Simulation summary

| Formula | Case | Method | Remark | Momentum-transfer cross section at 100 eV [Å²] | Momentum-transfer cross section at 300 eV [Å²] | Momentum-transfer cross section at 1000 eV [Å²] | Momentum-transfer cross section at 3000 eV [Å²] |
|---|---|---|---|---|---|---|---|
| bromine–indium neutral-atom pair in isolation | lowest electronic state found, classical scattering by the repulsive part of the potential, by centre-of-mass energy | scalar-relativistic Hartree-Fock | not checked against measurements | 4.90 | 3.09 | 1.74 | 0.902 |
| helium–thallium neutral-atom pair in isolation | lowest electronic state found, classical scattering by the repulsive part of the potential, by centre-of-mass energy | scalar-relativistic PBE0 | not checked against measurements | 1.92 | 0.984 | 0.422 | 0.168 |
| an isolated pair of neutral Ar and Tl atoms | lowest electronic state found, classical scattering by the repulsive part of the potential, by centre-of-mass energy | scalar-relativistic r²SCAN | not checked against measurements | 4.77 | 2.87 | 1.54 | 0.793 |
| neon–calcium neutral-atom pair in isolation | lowest electronic state found, classical scattering by the repulsive part of the potential, by centre-of-mass energy | scalar-relativistic PBE0 | not checked against measurements | 2.61 | 1.38 | 0.651 | 0.265 |
| an isolated pair of neutral Re and Bi atoms | lowest electronic state found, classical scattering by the repulsive part of the potential, by centre-of-mass energy | scalar-relativistic ωB97M-V | not checked against measurements | 6.15 | 4.01 | 2.35 | 1.36 |
| hydrogen–phosphorus neutral-atom pair in isolation | lowest electronic state found, classical scattering by the repulsive part of the potential, by centre-of-mass energy | scalar-relativistic CCSD(T) | not checked against measurements | 0.730 | 0.268 | 0.0736 | 0.0186 |
| rubidium–gold neutral-atom pair in isolation | lowest electronic state found, classical scattering by the repulsive part of the potential, by centre-of-mass energy | scalar-relativistic LDA | not checked against measurements | 5.11 | 3.34 | 1.93 | 1.06 |
| scandium–technetium neutral-atom pair in isolation | lowest electronic state found, classical scattering by the repulsive part of the potential, by centre-of-mass energy | scalar-relativistic r²SCAN | not checked against measurements | 3.65 | 2.37 | 1.32 | 0.661 |